Calculated properties

formula	symmetry	theory	result
K3CeNb2O8	#164	r2SCAN+U	magnetic polarization J 0.045 T
Y4RhIr3	#123	DFT (r2SCAN)	magnetic polarization J 0.015 T; Fermi-level spin polarization 16 %
TiSn2V3(PO4)6	#1	r2SCAN+U	magnetic polarization J 0.12 T
CsCe2Te6	Amm2	r2SCAN+rVV10	magnetic polarization J 0.021 T; Fermi-level spin polarization 64 %